First-principles data

the Ar–Br pair (neutral atoms, isolated) (lowest electronic state found, classical scattering by the repulsive part of the potential, by centre-of-mass energy) was studied in scalar-relativistic Hartree-Fock (remark: not checked against measurements), where its σ_m at 100 eV equals 4.16 Å², its σ_m at 300 eV equals 2.42 Å², its σ_m at 1000 eV equals 1.15 Å² and its σ_m at 3000 eV equals 0.552 Å².

A surface Hf atom (bonded to 6 O; 0.9 Å below the adsorbate-free surface's top heavy atom) beside reacted HCl (split into Cl (on Hf) and H (on O)) on clean monoclinic HfO₂(001) slab (coverage 0.95 per nm²) was studied in HSE06 ΔSCF on r2SCAN+rVV10 geometries (remark: its lab check passed, but had no case like this; the surface is metastable, as it has a lower form; other products may be lower; less sure for a transition metal in a compound), where its Hf 4f7/2 core-level shift with respect to the substrate line equals 0.05 eV.

P42/nmc tetragonal ZrO₂, Sm on 18.8% of cation sites, compensating O vacancies on 4.69% of O sites (stress-free, one quasi-random Zr26Sm6O61 cell) was studied in r2SCAN+rVV10 (remark: this method missed its lab check; the polar phase is strongly distorted; the tetragonal cell is distorted, and is tetragonal only on average; nearer to cubic than to tetragonal), where its energy relative to the polar orthorhombic Pca2_1 phase equals -56.9 meV per formula unit.

HCHO* → CH₂* + O* on the Si-terminated Mo₅Si₃(110) surface was studied in r2SCAN+rVV10//rev-vdW-DF2 (remark: not checked against measurements), where its ΔE of reaction with adsorbates at infinite separation equals -1.10 eV.

C on O's site next to a vacancy of O in monoclinic ZrO2 (P21/c) (charge +1, spin 1/2, on the O site with 4 Zr at a mean 2.21 Å and the O site with 3 Zr at a mean 2.09 Å, about C1 symmetry, nucleus: Zr with 6 O at 2.07 to 2.24 Å and 1 C at 2.38 Å, 2.38 Å from the atom with the most spin) was studied in PBEsol on HSE06 geometries (remark: this charge is never the stable one; the isotropic part lacks core polarization), where its anisotropic component (A∥ − A_iso)/2 of the ⁹¹Zr hyperfine tensor equals -11.5 MHz.

A Zn atom (bonded to 4 O at 1.91 to 2.02 Å) in a-In–Ga–Zn–O with cation ratio In:Ga:Zn = 2:2:1 (defect-free, quenched sample 3) was studied in LAK on r2SCAN geometries (remark: such values missed their lab check; a learned potential made the glass), where its ⁶⁷Zn quadrupole coupling constant (C_Q) equals 22.2 MHz.

Within r2SCAN+rVV10//rev-vdW-DF2, SiCl₄* → SiCl₃* + Cl* on Co/Si-terminated CoSi₂(110) (remark: the same calculation in rev-vdW-DF2 missed its lab check; the saddle is mainly another motion than the bond's breaking) is found to have a transition-state energy relative to the adsorbed reactant of 0.60 eV and a transition-state energy relative to the gas-phase reactant of 0.09 eV.

the Σ41 (910)[001] symmetric tilt grain boundary in fcc Al was studied in r2SCAN (remark: may depend on the cell's size), where its largest interstitial void radius, measured to the nearest nucleus equals 2.33 Å.

The reaction SiH4(g) → SiH3* + H* (dissociative adsorption) at two neighbouring top atoms (bare Si and bare Si) on H-covered Si(111) surface, apart from the reacting sites (1.15 nm² cell) was studied in HSE06-D3(BJ)//r2SCAN+rVV10 (remark: not checked against measurements), where its adsorption energy of the reactant before it reacts (negative values mean binding) equals -0.32 eV and its reaction energy relative to the separated reactants equals -2.63 eV.

the Σ11 (7 7 10)/(1 1 14)[1-10] asymmetric tilt grain boundary in bcc W was studied in RPBE (remark: not checked against measurements), where its W_sep equals 4.65 J m⁻².

Bis(dimethylamino)dimethylsilane adsorbed on amorphous SiO₂ surface bearing 4.1 OH groups per nm² (1.45 nm² cell, gas at 10 Pa) was studied in transition-state theory on ωB97M-V//r2SCAN+rVV10 (remark: not checked against measurements; one patch of a glass that a learned potential made; the slab has a lower form), where its log10(θ) at adsorption-desorption equilibrium for the intact molecule, 250 °C, reactions ignored equals -5.0.

Ga₂Ir (Cmcm, orthorhombic) (r2SCAN structure, axes a < c < b) was studied in LAK + Boltzmann transport with a constant mean free path (remark: the same calculation in r2SCAN missed its lab check; the mean Hall coefficient's sign depends on the scattering that is assumed; so anisotropic that a polycrystal's value can lie far from the mean), where its initial slope dρ_H/dB of the ordinary Hall resistivity for B ∥ a at 295 K (negative if electron-like) equals -4.62 ×10⁻¹⁰ m³/C, its low-field ordinary Hall constant at 295 K for a field applied along the b direction (positive if hole-like) equals 3.05 ×10⁻¹⁰ m³/C, its R_H (ordinary, B → 0, B ∥ c, T = 295 K, negative if electron-like) equals 2.79 ×10⁻¹⁰ m³/C and its 295 K ordinary Hall coeff. (low field, avg. over directions, − for electrons, + for holes) equals 0.409 ×10⁻¹⁰ m³/C.